First-principles data

NbZn2 (space group I4/mmm); PBEsol+DMFT; max. long-lived d moment (PM state): 0.000 μB; max. d-shell μ_inst: 1.742 μB; effective mass enhancement: 1.100